Computed values

At the RPBE + dilute-defect thermodynamics level, Si on Ta's site in Ta2Si in I4/mcm (remark: not checked against measurements) shows an E_f^eff (300 °C, stoichiometric) of 2.42 eV, an effective formation energy at 300 °C with 0.2 at.% excess Si of 0.00 eV and an effective formation energy at 300 °C with 0.2 at.% excess Ta of 5.75 eV. According to RPBE + dilute-defect thermodynamics, the point defect Vac_Ni in orthorhombic Ni5Al3 in Cmmm (special position of multiplicity 4 and point symmetry ..2/m, b axis longer than a) (remark: the same calculation in r2SCAN missed its lab check on diffusion in compounds) has an E_f^eff (300 °C, stoichiometric) of 1.07 eV, an effective formation energy at 300 °C with 0.2 at.% excess Al of 0.91 eV and an effective formation energy at 300 °C with 0.2 at.% excess Ni of 1.22 eV. According to r2SCAN + dilute-defect thermodynamics, the point defect Vac_Sc in cubic Al2Sc in Fd-3m (remark: this method missed its lab check on diffusion in compounds) has an E_f^eff (300 °C, stoichiometric) of 2.01 eV, an effective formation energy at 300 °C with 0.2 at.% excess Al of 0.95 eV and an effective formation energy at 300 °C with 0.2 at.% excess Sc of 3.07 eV. At the PBEsol + dilute-defect thermodynamics level, the point defect Au_i in monoclinic AuAl in P21/m (most favourable hollow-site position identified, excluding dumbbell configurations, for the cell choice with β = 92°) (remark: not checked against measurements) shows an E_f^eff (300 °C, stoichiometric) of 1.65 eV, an effective formation energy at 300 °C with 0.2 at.% excess Al of 2.13 eV and an effective formation energy at 300 °C with 0.2 at.% excess Au of 1.17 eV. According to r2SCAN + dilute-defect thermodynamics, the point defect Vac_Hf in tetragonal Hf2Si (dihafnium silicide) in I4/mcm (remark: this method missed its lab check on diffusion in compounds) has an E_f^eff (300 °C, stoichiometric) of 4.04 eV, an effective formation energy at 300 °C with 0.2 at.% excess Hf of 5.35 eV and an effective formation energy at 300 °C with 0.2 at.% excess Si of 3.14 eV. At the RPBE + dilute-defect thermodynamics level, the point defect Al_Hf in tetragonal Al3Hf in I4/mmm (TiAl3 prototype, Pearson symbol tI8) (remark: not checked against measurements) shows an E_f^eff (300 °C, stoichiometric) of 1.95 eV, an effective formation energy at 300 °C with 0.2 at.% excess Al of 0.00 eV and an effective formation energy at 300 °C with 0.2 at.% excess Hf of 2.93 eV. According to r2SCAN + dilute-defect thermodynamics, the point defect Si_i in tetragonal W5Si3 (pentatungsten trisilicide) in I4/mcm (Si-Si dumbbell on the Si site, approximately along ⟨001⟩) (remark: not checked against measurements) has an E_f^eff (300 °C, stoichiometric) of 5.54 eV, an effective formation energy at 300 °C with 0.2 at.% excess Si of 4.71 eV and an effective formation energy at 300 °C with 0.2 at.% excess W of 5.85 eV. At the r2SCAN + dilute-defect thermodynamics level, the point defect Al_W in hexagonal Al5W in P6322 (remark: not checked against measurements) shows an E_f^eff (300 °C, stoichiometric) of 1.47 eV, an effective formation energy at 300 °C with 0.2 at.% excess Al of 0.00 eV and an effective formation energy at 300 °C with 0.2 at.% excess W of 3.27 eV. According to RPBE + dilute-defect thermodynamics, the point defect Al_i in cubic Al3Li in Pm-3m (most favourable hollow-site position identified, excluding dumbbell configurations) (remark: not checked against measurements) has an E_f^eff (300 °C, stoichiometric) of 2.24 eV, an effective formation energy at 300 °C with 0.2 at.% excess Al of 2.22 eV and an effective formation energy at 300 °C with 0.2 at.% excess Li of 2.25 eV. At the PBEsol + dilute-defect thermodynamics level, the point defect Vac_Al in cubic Al2Y in Fd-3m (remark: the same calculation in r2SCAN missed its lab check on diffusion in compounds) shows an E_f^eff (300 °C, stoichiometric) of 1.65 eV, an effective formation energy at 300 °C with 0.2 at.% excess Al of 2.22 eV and an effective formation energy at 300 °C with 0.2 at.% excess Y of 1.08 eV. At the PBEsol + dilute-defect thermodynamics level, the point defect Al_Zr in hexagonal Zr4Al3 in P6/mmm (Wyckoff multiplicity 2, site symmetry 6mm) (remark: not checked against measurements) shows an E_f^eff (300 °C, stoichiometric) of 1.53 eV, an effective formation energy at 300 °C with 0.2 at.% excess Al of 0.11 eV and an effective formation energy at 300 °C with 0.2 at.% excess Zr of 2.94 eV. At the PBEsol + dilute-defect thermodynamics level, the point defect Si_Ti in orthorhombic TiSi2 (titanium disilicide) in Cmcm (remark: not checked against measurements) shows an E_f^eff (300 °C, stoichiometric) of 2.60 eV, an effective formation energy at 300 °C with 0.2 at.% excess Si of 1.02 eV and an effective formation energy at 300 °C with 0.2 at.% excess Ti of 4.86 eV. At the r2SCAN + dilute-defect thermodynamics level, interstitial Ca in CaSi2 in R-3m (in an open site, not as a dumbbell, lowest such form found) (remark: not checked against measurements) shows an E_f^eff (300 °C, stoichiometric) of 3.96 eV, an effective formation energy at 300 °C with 0.2 at.% excess Ca of 1.99 eV and an effective formation energy at 300 °C with 0.2 at.% excess Si of 4.95 eV. At the r2SCAN + dilute-defect thermodynamics level, the point defect Al_i in cubic AuAl2 (purple plague) in Fm-3m (most favourable hollow-site position identified, excluding dumbbell configurations) (remark: not checked against measurements) shows an E_f^eff (300 °C, stoichiometric) of 1.49 eV, an effective formation energy at 300 °C with 0.2 at.% excess Al of 1.02 eV and an effective formation energy at 300 °C with 0.2 at.% excess Au of 1.96 eV. At the PBEsol + dilute-defect thermodynamics level, the point defect Zr_Al in tetragonal Al3Zr (zirconium trialuminide) in I4/mmm (4-fold site with mmm. site symmetry, D0_23 (Al3Zr-type) structure) (remark: not checked against measurements) shows an E_f^eff (300 °C, stoichiometric) of 2.66 eV, an effective formation energy at 300 °C with 0.2 at.% excess Al of 4.55 eV and an effective formation energy at 300 °C with 0.2 at.% excess Zr of 1.08 eV. According to PBEsol + dilute-defect thermodynamics, the point defect Rh_i in orthorhombic Rh2Si in Pnma (Rh-Rh dumbbell on the Rh site, approximately along ⟨010⟩) (remark: not checked against measurements) has an E_f^eff (300 °C, stoichiometric) of 4.33 eV, an effective formation energy at 300 °C with 0.2 at.% excess Rh of 3.81 eV and an effective formation energy at 300 °C with 0.2 at.% excess Si of 5.20 eV. According to r2SCAN + dilute-defect thermodynamics, the point defect Hf_Al in orthorhombic HfAl in Cmcm (remark: not checked against measurements) has an E_f^eff (300 °C, stoichiometric) of 1.34 eV, an effective formation energy at 300 °C with 0.2 at.% excess Al of 2.68 eV and an effective formation energy at 300 °C with 0.2 at.% excess Hf of 0.00 eV. At the PBEsol + dilute-defect thermodynamics level, the point defect Vac_Si in cubic NiSi2 (nickel disilicide) in Fm-3m (remark: the same calculation in r2SCAN missed its lab check on diffusion in compounds; which defect holds an off-stoichiometry is unsure) shows an E_f^eff (300 °C, stoichiometric) of 0.75 eV, an effective formation energy at 300 °C with 0.2 at.% excess Ni of 0.45 eV and an effective formation energy at 300 °C with 0.2 at.% excess Si of 1.17 eV. At the RPBE + dilute-defect thermodynamics level, the point defect Al_i in cubic Al2Lu in Fd-3m (most favourable hollow-site position identified, excluding dumbbell configurations) (remark: not checked against measurements) shows an E_f^eff (300 °C, stoichiometric) of 3.75 eV, an effective formation energy at 300 °C with 0.2 at.% excess Al of 3.26 eV and an effective formation energy at 300 °C with 0.2 at.% excess Lu of 4.23 eV. At the RPBE + dilute-defect thermodynamics level, the point defect Pd_Al in cubic PdAl in P213 (remark: not checked against measurements) shows an E_f^eff (300 °C, stoichiometric) of 1.44 eV, an effective formation energy at 300 °C with 0.2 at.% excess Al of 2.87 eV and an effective formation energy at 300 °C with 0.2 at.% excess Pd of 0.00 eV. According to RPBE + dilute-defect thermodynamics, Si_Co antisite paired with an Co interstitial in cubic CoSi2 (cobalt disilicide) in Fm-3m (lowest-energy configuration found) (remark: not checked against measurements) has an E_f^eff (300 °C, stoichiometric) of 1.27 eV, an effective formation energy at 300 °C with 0.2 at.% excess Co of 1.58 eV and an effective formation energy at 300 °C with 0.2 at.% excess Si of 1.09 eV. At the RPBE + dilute-defect thermodynamics level, interstitial Al in Al3Sc in Pm-3m (in an open site, not as a dumbbell, lowest such form found) (remark: not checked against measurements) shows an E_f^eff (300 °C, stoichiometric) of 2.83 eV, an effective formation energy at 300 °C with 0.2 at.% excess Al of 2.46 eV and an effective formation energy at 300 °C with 0.2 at.% excess Sc of 3.21 eV. At the RPBE + dilute-defect thermodynamics level, the point defect Zr_i in orthorhombic ZrAl in Cmcm (most favourable hollow-site position identified, excluding dumbbell configurations) (remark: not checked against measurements) shows an E_f^eff (300 °C, stoichiometric) of 3.61 eV, an effective formation energy at 300 °C with 0.2 at.% excess Al of 4.22 eV and an effective formation energy at 300 °C with 0.2 at.% excess Zr of 3.01 eV. According to PBEsol + dilute-defect thermodynamics, Al on Ti's site in Al3Ti in I4/mmm (D022 structure) (remark: not checked against measurements) has an E_f^eff (300 °C, stoichiometric) of 1.27 eV, an effective formation energy at 300 °C with 0.2 at.% excess Al of 0.00 eV and an effective formation energy at 300 °C with 0.2 at.% excess Ti of 2.54 eV.